First-principles data

Formula	Space group	Method	Remark	Excess enthalpy over a mechanical mixture of I-42d AgAlSe2 and I-42d NaAlSe2 [meV atom⁻¹]
NaAgAl2Se4	I-4	DFT-PBEsol	doubtful: the cell and its end members may not have kept one structure	17.15